First-principles data

trigonal VNiSi [P3m1]; DFT (PBEsol); density of states within about 0.4 eV of the Fermi energy: 0.763 states/eV per atom; DOS spin polarization near EF: -2.67 %; largest on-site spin moment: 0.377 μB
tetragonal MgNbPd₆ [P4/mmm], Mo substituting for Nb (Mo_Nb), 1 out of 4; hybrid DFT (HSE06) (remark: doubtful); density of states within about 0.4 eV of the Fermi energy: 0.227 states/eV per atom
Sc5SiTe5 [C2/m]; HISS; density of states within about 0.4 eV of the Fermi energy: 0.237 states/eV per atom
rhombohedral RuPtAl₄ [R3̄m], neutral Ru-on-Al antisite defect (Ru_Al) (10-fold site), 24-atom supercell; mBEEF; density of states within about 0.4 eV of the Fermi energy: 0.542 states/eV per atom
Nb2RhAl3 [P63/mmc], neutral Nb vacancy, 36-atom cell; DFT (PBEsol); density of states within about 0.4 eV of the Fermi energy: 0.601 states/eV per atom
trigonal Co₂AlSi₂ [P3̄m1]; TM; density of states within about 0.4 eV of the Fermi energy: 0.339 states/eV per atom
tetragonal SrLa₄ [I4/mmm]; DFT (PBEsol); density of states within about 0.4 eV of the Fermi energy: 1.556 states/eV per atom
Sr2Pd3AgBi4 [P-4m2], neutral Pd-on-Bi antisite (site 3 of 3), 30-atom cell; hybrid DFT (HSE06); density of states within about 0.4 eV of the Fermi energy: 0.415 states/eV per atom
TiMo2NbTe8 [Pmm2]; mBEEF; density of states within about 0.4 eV of the Fermi energy: 0.583 states/eV per atom
hexagonal WAl₅ [P6₃22], Mn substituting for W (Mn_W), 1 out of 6; DFT (r2SCAN); density of states within about 0.4 eV of the Fermi energy: 0.207 states/eV per atom
orthorhombic La₂NiN₂ [Fmmm]; DFT (PBEsol); density of states within about 0.4 eV of the Fermi energy: 0.421 states/eV per atom; polycrystalline shear modulus in the Voigt-Reuss-Hill approximation: 56.17 GPa; aggregate Young's modulus Y (VRH): 146.1 GPa; Poisson's ratio (Hill): 0.300; longitudinal sound speed in the polycrystalline material: 5.176 km/s; isotropic aggregate VS: 2.766 km/s
tetragonal TiTaRu₆ [P4/mmm], neutral Ru vacancy defect (Vac_Ru) (next to 8 Ru, 2 Ta and 2 Ti), 32-atom supercell; DFT (PBEsol); density of states within about 0.4 eV of the Fermi energy: 1.127 states/eV per atom